Simulation summary

| formula | space group | system | theory | remark | formation energy [eV per atom] |
|---|---|---|---|---|---|
| CdCrTe₂ | R3m | - | SCAN | doubtful: it includes the strain energy of another functional's geometry | -0.3 |
| N₄Si₂Ti | I-42d | - | PET-MAD-S 1.6 (machine-learned potential) | - | -1.3 |
| GeO₆Sr₂Zr | Fm-3m | - | PBE | - | -2.8 |
| W2NbAl9 | P-1 | - | r2SCAN | - | -0.3 |
| Sr2IrSnO6 | P4/mmm | - | PBE | doubtful: it includes the strain energy of another functional's geometry | -1.8 |
| Ge₂SiTa | P3m1 | - | PBEsol | doubtful: it includes the strain energy of another functional's geometry | 0.7 |
| ordered MoS₀.₇₅Se₁.₂₅ | P3m1 | P3m1 chemical order, 15% hetero-pairs | PBE+D3(BJ) | - | -0.8 |
| PbMgSeTe | R3m | - | PET-OMat-S (machine-learned potential) | - | -0.7 |